| Compound | Symmetry | System | Method | Remark | Result |
|---|---|---|---|---|---|
| HfCu2 | P6/mmm | (11-20) surface, 6.3 Å film | HSE06 | doubtful: it includes the strain energy of another functional's geometry | E_surf 1.99 J/m² |
| (1 0 0)-oriented HgC4N2H4Br2 surface | C2/m | 11.9 Å thick | r²SCAN | - | IP 6.04 eV |
| IrRhAl4 | - | (010) film, about 7 Å thick (on the ordered crystal's own axes), with Pt for the outermost Al | HSE06 | - | E_vac − E_F 5.22 eV |
| (1 1 0)-oriented Hf1 Mn2 Nb1 surface | P4/mmm | 4.3 Å thick | r²SCAN | - | net magnetization 1.04 μB per atom |
| TiRuO3 | P21/m | - | PBEsol | - | V/N 11.5 A^3/atom |
| Eu1 Mg2 Sb2 | P-3m1 | neutral Kr_i, supercell of 30 atoms | PBEsol | - | mean density of states in a window of roughly ±0.4 eV centred on E_F 1.380 states/eV per atom; spin polarization near the Fermi level 96.90 %; net spin magnetisation per cell 41.99 μ_B; maximum atom-resolved spin moment 6.885 μ_B |
| (1 1 0)-oriented As1 La2 P1 surface | P4/mmm | 12.1 Å thick | HSE06 | doubtful: this k-mesh is coarse for a metal | IP 3.94 eV |
| Cd2 S3 Se2 Zn3 | Imm2 | - | PBEsol | - | transverse acoustic velocity v_T in polycrystalline form 2.211 km s⁻¹; θ_D from the mean sound velocity 261.4 K |
| Co4 Mn1 Pd1 | P2/m | - | PBEsol | without LO-TO splitting | ω_max(Γ) 309 cm⁻¹ |
| (1 1 0)-oriented Sc1 V2 surface | I4/mmm | 9.0 Å thick | HSE06 | - | mean density of states in a window of roughly ±0.2 eV centred on E_F 0.401 states/eV per atom |
| Hf2 Sn1 | I4/mcm | As_Sn, 1 out of 8 | PET-OMat-S (machine-learned potential) | - | energy of substitution -1.32 eV |
| ScZr2Ni2 | P4/mbm | (100) surface, 3.6 Å film | PBEsol | - | E_vac − E_F 3.48 eV |